| formula | space group | case | method | remark | result |
|---|---|---|---|---|---|
| Ti$_{3}$TaMo$_{8}$ | Immm, No. 71 | - | EAM (force field) | - | arithmetic mean of the Voigt and Reuss shear moduli 97.60 GPa; Young's modulus E in the Hill approximation 253.7 GPa; ν$_{H}$ 0.300; v$_{L}$ (polycrystal) 6.035 km/s; transverse elastic wave velocity in the polycrystal 3.227 km/s; Debye temperature from elastic wave velocities 424.8 K |
| Hf3TiS4Se4 | Cm | sheet, 2 layers | rVV10 | doubtful: the gap is so narrow that the bands may be inverted | hole effective mass (harmonic mean over directions) 0.181 m_0 |
| Nb3WMo2 | Cm | (010) surface, 9.6 Å film | r2SCAN+SOC | doubtful: it includes the strain energy of another functional's geometry | specific surface energy 3.32 J m⁻² |
| FeCo2 | P-3m1 | Ru substituting for Fe, 1 in 12 | HSE06 | - | maximum atom-resolved spin moment 3.345 Bohr magnetons |